Computed values

Within r2SCAN meta-GGA, BaCO₂ (space group Imm2, no. 44) is found to have an atomic volume of 18.7 Å^3/atom. Mg3NF3 (space group Pm-3m) was studied in r2SCAN meta-GGA, where its total magnetic moment per atom equals 0.00 μB/atom. BeCdGe₂N₄ (space group I4̄, no. 82) was studied in r2SCAN meta-GGA, where its ρ_calc equals 6.03 g/cm^3, its signed distance to the hull of all other phases (positive above) equals 133 meV per atom and its cohesive energy (E_coh) equals 4.27 eV atom⁻¹. rock-salt PbTe (space group Fm-3m) was studied in HSE06+D3, where its formation energy from the elements equals -0.44 eV atom⁻¹. In the lab, it shows a formation enthalpy of -70.2 kJ/mol (NaCl type (B1), 298 K).